According to rev-vdW-DF2, solid Pb(C4H10NS)2 (C4H10NS has SMILES CN(C)CC[S-]) (molecular crystal, space group P212121, 4 formula units per primitive cell, an ordered model of a disordered crystal) (remark: this method missed its lab check on differences between like compounds; probably too high, as the crystal has no thermal expansion or disorder) has an entropy of sublimation at 298 K and 1 bar of 220 J/(mol K).
At the rev-vdW-DF2 level, the sublimation 1/2 Rh2(C11H19N2)4(s) → RhC22H38N4(g) (C11H19N2 has SMILES CC(C)(C)c1cc(C(C)(C)C)[n-]n1) (crystal of discrete molecules packed in C2/c, 2 f.u. in the primitive cell) (remark: this method missed its lab check on differences between like compounds; probably too high, as the crystal has no thermal expansion or disorder) shows an entropy of sublimation at 298 K and 1 bar of 322 J/(mol K).